DFT results

Task: estimate the DFT (r2SCAN) result for the point defect $\mathrm{Cl_{Te}}$ (next to 5 Ba and 1 Ca) in Ba$_3$CaTe$_4$ (Cmmm, No. 65) (1 of 16 replaced).
Answer: lattice parameter along the a axis 9.701 Å, b-axis lattice constant 13.83 Å, length of lattice vector c 4.836 Å, mean dopant–neighbour distance over the 6 closest atoms 3.485 Å and volumetric strain based on volume per atom -1.462 %